Calculated properties

ordered ZnTe0.5Se0.5 (P-4m2), N_Te, Δμ at the growth limit of lowest defect ΔHf; r2SCAN+rVV10 with HSE06 band edges; midgap formation energy 1.47 eV